{"formula": "beta-LiGaO₂", "xc": "vdW-DF2", "formation energy [eV per atom]": -2.2}